| Crystal | Case | Method | Remark | ¹¹⁵In nuclear quadrupole coupling constant (C_Q) [MHz] |
|---|---|---|---|---|
| amorphous InGaZnO4 of low density (4.75 g/cm³) | In atom (bonded to 5 O at 2.06 to 2.26 Å), defect-free, quenched sample 6 | LAK on r2SCAN geometries | such values missed their lab check, which had only other elements; a learned potential made the glass | 313 |